First-principles data

Within DFT (r2SCAN), an O atom (bonded to 3 In and 1 Zn; to 3 In without the defect; 3.48 Å from the defect) at interstitial H (charge -1; as a hydroxyl; nearest metals Zn at 2.5 Å, Zn at 2.6 Å, Ga at 2.7 Å, In at 2.8 Å and Ga at 3.0 Å) in a-InGaZnO (In:Ga:Zn = 2:1:1) (remark: not checked against measurements; a learned potential made the glass; the structure isn't a minimum in HSE06; metals trap two of the electrons, and in HSE06 such forms are almost never as stable as charge +1; includes a lasting rearrangement of the glass; without the cell's charged background, about 0.2 eV higher per unit of positive charge; with the core hole its sign may differ) is found to have an O 1s binding energy shift in the initial-state approximation, relative to the O mean in the pristine film of -0.02 eV and a ΔEB(O 1s, initial state) with respect to the same site in the defect-free cell of 0.32 eV.

An O atom (bonded to 2 In, 1 Ga and 1 Zn; 3.16 Å from the defect) (the lower in shift of 2 such) at an O vacancy holding one H (charge -1; as H on metal; the missing O was bonded to 1 Ga and 3 Zn; nearest metals Zn at 1.8 Å, Zn at 1.9 Å, Zn at 2.0 Å, Ga at 3.0 Å and In at 3.3 Å) in glassy InGaZnO4 was studied in DFT (r2SCAN) (remark: not checked against measurements; a learned potential made the glass; it may ionize in a larger cell; metals trap two of the electrons, and in HSE06 such forms are almost never as stable as charge +1; without the cell's charged background, about 0.2 eV higher per unit of positive charge; with the core hole its sign may differ), where its O 1s binding energy shift in the initial-state approximation, relative to the O mean in the pristine film equals -0.54 eV and its ΔEB(O 1s, initial state) with respect to the same site in the defect-free cell equals -0.21 eV.